## Sn$_2$Ge$_3$Si$_3$ (space group Pm, no. 6), neutral Si interstitial ($\mathrm{Si_{i}}$), 32-atom supercell, elemental reference states
SevenNet-0 (machine-learned potential) results
remark: doubtful
formation energy: 1.90 eV

## Pt$_2$S$_3$Te (space group P3m1, no. 156), neutral Pt interstitial ($\mathrm{Pt_{i}}$), 24-atom supercell, elemental reference states
DFT (r2SCAN) results
remark: doubtful: it includes the strain energy of another functional's geometry
formation energy: 2.65 eV

## TiMo$_3$Al$_2$C$_2$ (space group P3m1, no. 156), neutral Al-on-Mo antisite defect ($\mathrm{Al_{Mo}}$) (site 2 of 3), 32-atom supercell, elemental reference states
DFT (PBE) results
remark: doubtful: it includes the strain energy of another functional's geometry
formation energy: 0.99 eV

## hcp Ru (space group P6$_3$/mmc, no. 194), neutral lattice vacancy ($\mathrm{V_{Ru}}$), 36-atom supercell, elemental reference states
SevenNet-l3i5 (machine-learned potential) results
formation energy: 1.61 eV

## GeSi$_2$N$_4$ (space group Cc, no. 9), neutral Ge vacancy ($\mathrm{V_{Ge}}$), 28-atom supercell, elemental reference states
DFT (PBEsol) results
formation energy: 8.59 eV

## NiCu$_2$Al$_3$ (space group P2/m, no. 10), neutral Al vacancy ($\mathrm{V_{Al}}$) (next to 6 Cu and 2 Ni), 24-atom supercell, elemental reference states
DFT (r2SCAN) results
formation energy: 1.21 eV

## GeIn2Te4, neutral Ge-on-In antisite in a sheet, 28-atom cell, from the pure elements
DFT (PBEsol) results
formation energy: 0.43 eV

## InF$_3$ (space group R$\bar{3}$c, no. 167), neutral O interstitial ($\mathrm{O_{i}}$), 32-atom simulation cell, In-rich chemical potentials
MACE-MPA-0 (machine-learned potential) results
formation energy: 2.02 eV

## TiNb$_2$MoSi$_8$ (space group C222, no. 21), neutral Si vacancy ($\mathrm{V_{Si}}$) (next to 1 Mo, 3 Nb, 9 Si and 1 Ti), 24-atom supercell, elemental reference states
AM05 results
remark: doubtful: it includes the strain energy of another functional's geometry
formation energy: 2.33 eV

## Y$_3$AlN$_4$ (space group P$\bar{4}$3m, no. 215), neutral N vacancy ($\mathrm{V_{N}}$), 32-atom supercell, elemental reference states
DFT (r2SCAN) results
formation energy: 3.31 eV

## Ag$_5$O$_6$I (space group R$\bar{3}$c, no. 167), neutral I-on-Ag antisite defect ($\mathrm{I_{Ag}}$) (6-fold site), 24-atom supercell, elemental reference states
DFT (LDA) results
remark: doubtful: it includes the strain energy of another functional's geometry
formation energy: -0.30 eV

## 2H-WSe$_2$ (space group P6$_3$/mmc, no. 194), neutral W vacancy ($\mathrm{V_{W}}$), biaxially strained by +0.5% in the (0001) plane, supercell of 24 atoms, tungsten-rich
rev-vdW-DF2 results
formation energy: 4.61 eV

## LaHg2 (space group P6/mmm), neutral B interstitial, 36-atom cell, Hg-rich
DFT (PBEsol) results
formation energy: 2.21 eV

## Ga4PAsSb2 (space group P1), neutral As vacancy, 32-atom cell, from the pure elements
DFT (r2SCAN) results
formation energy: 2.74 eV

## Si$_5$C (space group I$\bar{4}$m2, no. 119), neutral Si vacancy ($\mathrm{V_{Si}}$) (site 2 of 3), 54-atom simulation cell, Si-rich chemical potentials
DFT (r2SCAN) results
formation energy: 1.32 eV

## ZrTiH$_4$ (space group C2/m, no. 12), neutral C interstitial ($\mathrm{C_{i}}$), 24-atom supercell, elemental reference states
DFT (PBEsol) results
formation energy: 1.61 eV

## Hf$_3$ZrO$_8$ (space group Amm2, no. 38), neutral O vacancy ($\mathrm{V_{O}}$) (site 2 of 6), 24-atom supercell, elemental reference states
DFT (r2SCAN) results
remark: doubtful: it includes the strain energy of another functional's geometry
formation energy: 6.65 eV

## C54 TiSi2 (space group Fddd), neutral Ti vacancy, 36-atom cell, Si-rich
DFT (PBE) results
formation energy: 2.21 eV

## 2H-MoS$_2$, neutral Mo vacancy ($\mathrm{V_{Mo}}$), biaxially strained by +2.4% in the (0001) plane, supercell of 24 atoms, molybdenum-rich
PBE+D3(BJ) results
formation energy: 6.82 eV

## beta-Si3N4 (space group P63/m), neutral Si vacancy, 42-atom cell, N-rich
PET-OMat-S (machine-learned potential) results
formation energy: 8.55 eV

## MgGeSSe (space group R3m), neutral Se vacancy, 28-atom cell, from the pure elements
DFT (PBEsol) results
remark: doubtful: it includes the strain energy of another functional's geometry
formation energy: 2.43 eV

## Ge3Si3N8 (space group Pm), neutral Si vacancy (site 2 of 3), 28-atom cell, from the pure elements
DFT (PBE) results
remark: doubtful: it includes the strain energy of another functional's geometry
formation energy: 10.74 eV

## Ti$_5$CN$_4$ (space group C2/m, no. 12), neutral N vacancy ($\mathrm{V_{N}}$) (site 1 of 2), 30-atom supercell, elemental reference states
rev-vdW-DF2 results
remark: doubtful: it includes the strain energy of another functional's geometry
formation energy: 2.93 eV

## SnGeO$_2$ (space group P4/nmm, no. 129), neutral Sn-on-Ge antisite defect ($\mathrm{Sn_{Ge}}$), 32-atom supercell, elemental reference states
MACE-MPA-0 (machine-learned potential) results
remark: doubtful: it includes the strain energy of another functional's geometry
formation energy: -0.42 eV

## CdZnTe2 (space group P3m1), neutral Cd vacancy, 36-atom cell, from the pure elements
MACE-MPA-0+D3(BJ) (machine-learned potential) results
formation energy: 1.64 eV

## half-Heusler TiCoSb (space group F-43m), neutral H interstitial, 24-atom cell, from the pure elements
PET-OMat-S (machine-learned potential) results
formation energy: 0.62 eV

## ReNCl$_4$ (space group I4, no. 79), neutral Cl-on-N antisite defect ($\mathrm{Cl_{N}}$), 24-atom supercell, elemental reference states
rev-vdW-DF2 results
formation energy: -0.83 eV

## pyrite-type CuSe$_2$, neutral Se vacancy ($\mathrm{V_{Se}}$), 24-atom simulation cell, Se-rich chemical potentials
rVV10 results
remark: doubtful: it includes the strain energy of another functional's geometry
formation energy: 0.44 eV

## ZrS2, neutral S-on-Zr antisite in a sheet, 36-atom cell, Zr-rich
DFT (LDA) results
formation energy: 8.48 eV

## Ba$_2$Ta$_2$O$_7$ (space group Imma, no. 74), neutral Ba vacancy ($\mathrm{V_{Ba}}$) (4-fold site), 44-atom supercell, elemental reference states
DFT (PBE) results
formation energy: 8.03 eV

## SrGe$_2$ (space group P$\bar{3}$m1, no. 164), neutral Sr vacancy ($\mathrm{V_{Sr}}$), 27-atom simulation cell, Ge-rich chemical potentials
RPBE+D3 results
remark: doubtful: it includes the strain energy of another functional's geometry
formation energy: 1.14 eV

## In2Ga3Sb5 (space group P1), neutral Sb vacancy (site 2 of 5), 30-atom cell, from the pure elements
r2SCAN+D3(BJ)-ATM results
remark: doubtful: it includes the strain energy of another functional's geometry
formation energy: 2.26 eV